Simulation summary

With PBEsol on HSE06 geometries, we obtain for the carbon-calcium pair (C_Al–Ca_Al) in alpha-alumina (charge -1, spin 1/2, about C1 symmetry, nucleus: Al with 6 O at 1.83 to 1.97 Å, 2.7 Å from the atom with the most spin) a net spin on the atom (in its Voronoi cell) of 0.011 electrons.